Ca$_{16}$Mg$_{7}$WBi$_{16}$ (P1, no. 1) was studied in r²SCAN+rVV10, where its rigidity modulus equals 21 GPa and its tensile modulus equals 52 GPa.
Within r²SCAN, Zr$_{3}$CBi (Pnma, no. 62) is found to have a ΔH$_{f}$ of -0.55 eV atom⁻¹.
The (211) surface of L10 PdZn (P4/mmm) was studied in r²SCAN+rVV10, where its surface formation energy equals 1.90 J m⁻².
Be2Ge2AsP3 (C2) was studied in r²SCANh, where its calculated VBM–CBM gap equals 1.52 eV.